DFT results

When polar orthorhombic (Pca21) Hf0.5Zr0.5O2 with Sc on 6.25% of the cation sites and compensating vacancies on 1.56% of the O sites ((001) film at -2% biaxial strain, one quasi-random Hf15Zr15Sc2O63 cell, single domain, axis 1 the long one and 3 along the polarization as counted from fluorite) is calculated with r2SCAN meta-GGA (remark: not checked against measurements; functionals disagree widely), the effective d33 of a film clamped by its substrate, along the film normal is -1.22 pm/V.

When wz-ZnO with a cation-site Mg concentration of 16.7% ((0001) film, +3% epitaxial strain, one Zn₄₀Mg₈O₄₈ SQS supercell, single-domain state) is calculated with r2SCAN meta-GGA (remark: the same calculation in r2SCAN+rVV10 missed its lab check), the effective d33 of a film clamped by its substrate, along the film normal is 13.43 pm/V.

When polar orthorhombic (Pca21) HfO2 with Sr on 6.25% of the cation sites and compensating vacancies on 3.12% of the O sites ((111) film at -2% biaxial strain, one quasi-random Hf30Sr2O62 cell, single domain, axis 1 the long one and 3 along the polarization as counted from fluorite) is calculated with DFT (PBEsol) (remark: not checked against measurements), the effective d33 of a film clamped by its substrate, along the film normal is -5.72 pm/V.

We ran DFT-LDA on vacancy-compensated Al-doped Pca2₁ HfO₂, Al on 6.25% of cation sites and vacancies on 1.56% of O sites ((111) thin film under 0% epitaxial strain, equal biaxial, one Hf₃₀Al₂O₆₃ SQS supercell, single-domain, Cartesian 1 along the longest lattice vector of the polar cell, 3 along +P with fluorite as the zero of polarization) (remark: not checked against measurements) and found that its effective d33 of a film clamped by its substrate, along the film normal is -2.16 pm/V.

We ran r2SCAN meta-GGA on wurtzite AlN with Hf on 6.25% of the cation sites and compensating vacancies on 2.08% of the cation sites ((0001) film at -2% biaxial strain, one quasi-random Al44Hf3N48 cell, single domain) (remark: the same calculation in r2SCAN+rVV10 missed its lab check) and found that its effective d33 of a film clamped by its substrate, along the film normal is 3.20 pm/V.

When polar orthorhombic (Pca21) HfO2 with Ce on 6.25% of the cation sites ((001) film at +2% biaxial strain, one quasi-random Hf30Ce2O64 cell, single domain, axis 1 the long one and 3 along the polarization as counted from fluorite) is calculated with r2SCAN+rVV10 (remark: not checked against measurements), the effective d33 of a film clamped by its substrate, along the film normal is -5.96 pm/V.

We ran DFT (PBEsol) on Ce-doped polar orthorhombic ZrO₂ (Pca2₁) with Ce on 6.25% of cation sites ((111) thin film under -1% epitaxial strain, equal biaxial, one Zr₃₀Ce₂O₆₄ SQS supercell, single-domain, Cartesian 1 along the longest lattice vector of the polar cell, 3 along +P with fluorite as the zero of polarization) (remark: not checked against measurements) and found that its effective d33 of a film clamped by its substrate, along the film normal is -3.39 pm/V.

We ran r2SCAN+rVV10 on wz-AlN with a cation-site Sc concentration of 16.7% ((0001) film, -1% epitaxial strain, one Al₄₀Sc₈N₄₈ SQS supercell, single-domain state) (remark: not checked against measurements) and found that its effective d33 of a film clamped by its substrate, along the film normal is 5.48 pm/V.